r2SCAN shifted to the HSE06 gap with spin–orbit coupling gives Tl2BeSiTe4 in I-42m a refractive index at long wavelengths of 3.44, an electronic permittivity of 11.8, a refractive index at 589 nm of 3.95, a birefringence at long wavelengths of 0.101, a birefringence at 589 nm of 0.769 and an onset of direct absorption at 1 per μm of 0.99 eV.

r2SCAN shifted to the HSE06 gap gives triclinic La$_5$MgRe$_3$O$_{16}$ in P-1 a refractive index at long wavelengths of 2.38, an electronic permittivity of 5.65, a refractive index at 589 nm of 2.60, a birefringence at long wavelengths of 0.260, a birefringence at 589 nm of 0.887 and an onset of direct absorption at 1 per μm of 1.57 eV.

r2SCAN+U shifted to the HSE06 gap predicts that monoclinic Sr$_3$TiV$_2$O$_9$ in C2 has a refractive index at long wavelengths of 2.34, an electronic permittivity of 5.49, a refractive index at 589 nm of 2.54, a birefringence at long wavelengths of 0.064, a birefringence at 589 nm of 0.109 and an onset of direct absorption at 1 per μm of 2.79 eV.

r2SCAN shifted to the HSE06 gap predicts that FrNp2O6 in P-1 has a refractive index at long wavelengths of 1.97, an electronic permittivity of 3.87, a refractive index at 589 nm of 2.03, a birefringence at long wavelengths of 0.057, a birefringence at 589 nm of 0.074 and a Abbe number of 20.